Calculated properties

## Ta7Fe17Al8 (Fm-3m), double counting: fixed, bands: r2scan, kelvin: 600
r²SCAN+DMFT at 600 K with a fixed double counting, paramagnetic, with an assumed rate for phonons results
ρ_DMFT(600 K): 1135 micro-ohm cm
S(600 K) from paramagnetic DMFT: -79 uV/K

## Na₂GeS₃ (No. 14)
G0W0 from r²SCAN (with r²SCAN's spin-orbit coupling added) results
computed min. direct gap (G0W0, incl. SOC): 4.46 eV
computed G0W0+SOC direct–fundamental gap difference: 0.00 eV

## WMoTe2S2 (Pmn21), (013) surface
r²SCAN+rVV10 results
γ_surf: 0.7 J m⁻²

## titanium(II) telluride (TiTe) (No. 129)
r²SCAN+D4 results
crystallographic density D_x: 6.37 g cm⁻³
formation energy ΔE_cp relative to the most competing phases: 48 meV/atom
total density of states (TDOS) at E_F: 0.48 per eV per atom

## AlSbO4 (P21/c)
HSE06 results
computed electronic band gap: 3.8 eV

## Ga₂GeSbAs (No. 44), (100)-oriented surface
r²SCAN+rVV10 results
γ_surf: 0.8 J m⁻²

## Ti₃P₂Se (No. 194)
r²SCAN results
crystallographic density D_x: 4.80 g cm⁻³
cohesive energy: 5.16 eV atom⁻¹
total density of states (TDOS) at E_F: 0.561 per eV per atom

## Ga₃GeO₆ (No. 206)
r²SCAN results
total magnetic moment per atom: 0.0 μB/atom